DFT results

Within r2SCAN, WIn2CuO4 [P2_1/c] is found to have a ρ of 7.84 g/cm³, a ΔE vs. competing phases of 196 meV per atom, an E_coh of 4.89 eV atom⁻¹ and a density of states at the Fermi energy of 0.21 per eV per atom.

phosphorus pentoxide [Pmn2_1] was studied in HSE06, where its theoretical smallest valence-to-conduction band separation at the same k-point equals 7.13 eV.